Computed values

We ran r²SCAN+rVV10+SOC on Na2Pb2S3 (space group C2/m) (+1.5% uniaxial strain along [001]) and found that its energy relative to the unstrained cell is 0.497 meV/atom and its uniaxial stress, positive in tension is 0.387 GPa.
When Zn3HgW2O8 (space group P1) (+2.4% uniaxial strain along [001]) is calculated with PET-MAD-S 1.6 (machine-learned potential), the energy relative to the unstrained cell is 1.142 meV/atom and the uniaxial stress, positive in tension is 1.056 GPa.
When K2SeI4 (space group I4/mmm, #139) (+1.12% shear deformation between [001] and [110]) is calculated with r²SCAN-L, the energy relative to the unstrained cell is 0.071 meV/atom and the shear stress is 0.042 GPa.
We ran MACE-MPA-0 (machine-learned potential) on Sr2Ru4Ge2AsP (space group Amm2, #38) (under biaxial strain of +1% in the (100) plane) and found that its energy relative to the unstrained cell is 1.895 meV/atom and its mean in-plane stress, positive in tension is 1.528 GPa.
When ordered Ge0.5Si0.5O2 (space group Cmmm, #65) (under biaxial strain of +1.6% in the (010) plane) is calculated with DFT (PBEsol), the energy relative to the unstrained cell is 10.04 meV/atom and the mean in-plane stress, positive in tension is 11.42 GPa.
When Mg6ZnO7 (space group I4/mmm, #139) (under biaxial strain of +0.8% in the (110) plane) is calculated with r2SCAN meta-GGA, the energy relative to the unstrained cell is 1.110 meV/atom and the mean in-plane stress, positive in tension is 2.600 GPa.
We ran PBEsol+D3 on BaSnF6 (space group R-3m) (-2% uniaxial strain along [11-20]) and found that its energy relative to the unstrained cell is 1.334 meV/atom and its uniaxial stress, positive in tension is -1.311 GPa.
When Ga2O3 (space group R3m, #160) (under biaxial strain of -1% in the (0001) plane) is calculated with r2SCAN meta-GGA, the energy relative to the unstrained cell is 3.660 meV/atom and the mean in-plane stress, positive in tension is -5.343 GPa.
When half-Heusler TaRuSb (ε = +3.6% along [001], all other strain components zero) is calculated with PET-OMAD-S (machine-learned potential), the energy relative to the unstrained cell is 19.82 meV/atom and the uniaxial stress, positive in tension is 8.741 GPa.
We ran SCAN+rVV10 on polar orthorhombic HfO2 (space group Pca21, #29) (under biaxial strain of -1% in the (100) plane) and found that its energy relative to the unstrained cell is 3.625 meV/atom and its mean in-plane stress, positive in tension is -4.877 GPa.
When Nb (space group Fddd, #70) (under biaxial strain of +0.75% in the (010) plane) is calculated with EAM (force field), the energy relative to the unstrained cell is 1.138 meV/atom and the mean in-plane stress, positive in tension is 1.306 GPa.
We ran DFT-LDA on Cd2SnGeP4 (space group I-4, #82) (under biaxial strain of +3.6% in the (100) plane) and found that its energy relative to the unstrained cell is 16.81 meV/atom and its mean in-plane stress, positive in tension is 3.219 GPa.
When wurtzite ZnO (space group P63mc) (+1% uniaxial strain along [11-20]) is calculated with PET-OMat-S (machine-learned potential), the energy relative to the unstrained cell is 0.483 meV/atom and the uniaxial stress, positive in tension is 1.202 GPa.
We ran DFT-LDA on BaZnO2 (space group Cmcm, #63) (under biaxial strain of -1.5% in the (001) plane) and found that its energy relative to the unstrained cell is 5.661 meV/atom and its mean in-plane stress, positive in tension is -4.043 GPa.
We ran DFT (PBEsol) on Cd3Hg3Se5Te (space group P3m1, #156) (under biaxial strain of -1% in the (10-10) plane) and found that its energy relative to the unstrained cell is 1.079 meV/atom and its mean in-plane stress, positive in tension is -0.622 GPa.
We ran HISS on hexagonal FeGe (space group P6/mmm, #191) (under biaxial strain of -3% in the (10-10) plane) (remark: doubtful) and found that its energy relative to the unstrained cell is 21.45 meV/atom and its mean in-plane stress, positive in tension is -7.888 GPa.
When CsSnGaF6 (space group P1, #1) (ε = -3.6% along [001], all other strain components zero) is calculated with CAM-B3LYP, the energy relative to the unstrained cell is 1.546 meV/atom and the uniaxial stress, positive in tension is -0.728 GPa.
When Mg3Nb2O8 (space group C2/m, #12) (-1.5% strain applied along the [001] axis) is calculated with DFT (PBEsol), the energy relative to the unstrained cell is 1.166 meV/atom and the uniaxial stress, positive in tension is -2.115 GPa.
We ran DFT-LDA on NaBC (space group P63/mmc, #194) (under biaxial strain of -1.5% in the (0001) plane) and found that its energy relative to the unstrained cell is 8.012 meV/atom and its mean in-plane stress, positive in tension is -9.719 GPa.
We ran HSE06 hybrid DFT on delta-AuSn (space group P63/mmc) (+2.4% biaxial strain in the (0001) plane, other dimensions held) (remark: doubtful) and found that its energy relative to the unstrained cell is 13.71 meV/atom.
We ran DFT (PBEsol) on Sr4Au4As3P (space group Imm2, #44) (under biaxial strain of -1% in the (001) plane) and found that its energy relative to the unstrained cell is 1.183 meV/atom and its mean in-plane stress, positive in tension is -0.776 GPa.
When ordered AlP0.5As0.5 (space group R3m, #160) ((0001) biaxial strain, ε∥ = +2.25%, ε⊥ = 0) is calculated with SCAN, the energy relative to the unstrained cell is 13.51 meV/atom and the mean in-plane stress, positive in tension is 4.268 GPa.
When InP (under biaxial strain of -2.25% in the (110) plane) is calculated with DFT-LDA, the energy relative to the unstrained cell is 10.75 meV/atom and the mean in-plane stress, positive in tension is -3.089 GPa.
When SnTaNbO6 (space group Cm, #8) (under biaxial strain of +1% in the (001) plane) is calculated with SevenNet-l3i5 (machine-learned potential), the energy relative to the unstrained cell is 1.708 meV/atom and the mean in-plane stress, positive in tension is 1.830 GPa.
When Mg3ZnO4 (space group P-6m2) (+3% uniaxial strain along [11-20]) is calculated with PET-OMAD-S (machine-learned potential), the energy relative to the unstrained cell is 2.432 meV/atom and the uniaxial stress, positive in tension is 2.352 GPa.
We ran PET-MAD-S 1.6 (machine-learned potential) on Cu3AsS4 (space group P-43m) (+1% biaxial strain in the (111) plane) and found that its energy relative to the unstrained cell is 1.813 meV/atom and its mean in-plane stress, positive in tension is 1.522 GPa.
When MgBe2SeS2 (space group Cc) (+2.4% uniaxial strain along [001], other dimensions held) is calculated with r²SCAN+D4, the energy relative to the unstrained cell is 4.145 meV/atom and the uniaxial stress, positive in tension is 3.115 GPa.
When V2S5 (space group P21/m, #11) ((001) biaxial strain, ε∥ = +1%, ε⊥ = 0) is calculated with r²SCAN+rVV10, the energy relative to the unstrained cell is 1.582 meV/atom and the mean in-plane stress, positive in tension is 1.242 GPa.
We ran CHGNet 0.3.0 (machine-learned potential) on TaAu5 (space group C2/m, #12) (under biaxial strain of -1.5% in the (001) plane) (remark: doubtful: it relaxed to a cell whose proportions differ from the given one's by over 8%) and found that its energy relative to the unstrained cell is 2.155 meV/atom and its mean in-plane stress, positive in tension is -1.258 GPa.
When NaBrF2 (space group P63/mmc, #194) (-0.5% strain applied along the [0001] axis) is calculated with BEEF-vdW, the energy relative to the unstrained cell is 0.131 meV/atom and the uniaxial stress, positive in tension is -0.306 GPa.
We ran PET-OMat-S (machine-learned potential) on Mg2Sc2MoWO8 (space group C2/m, #12) (ε = +1.5% along [010], all other strain components zero) (remark: not the ground state; doubtful: it relaxed to a cell whose proportions differ from the given one's by over 8%) and found that its energy relative to the unstrained cell is 2.064 meV/atom and its uniaxial stress, positive in tension is 3.433 GPa.
We ran HSE06 hybrid DFT on Pb7Sn3 (space group C2/m, #12) (under biaxial strain of +2% in the (001) plane) (remark: doubtful) and found that its energy relative to the unstrained cell is 6.071 meV/atom.